DFT results

compound  space group  case  method  volume [Å³/atom]
NaGeO  I4/mmm  -  DFT (r2SCAN)  17
In3Ga3Se4Te2  Cm  -  PET-MAD-S 1.6+D3(BJ) (machine-learned potential)  29
VSnPtSe6  Cm  spins alternating (110) planes  rVV10  23
Ti3AsO2  P-3m1, No. 164  -  DFT-PBEsol  12
Ni3Co  P63/mmc, No. 194  -2.4% (0001) biaxial strain  DFT (r2SCAN)  10
LaFeCN  P4/nmm, No. 129  -  OFR2  12
BeHg3S4  P-43m  -  PET-MAD-S 1.6 (machine-learned potential)  23
MgGa2SnN4  Pmm2, No. 25  uniaxial [010] strain of -2.4%  DFT-PBEsol  12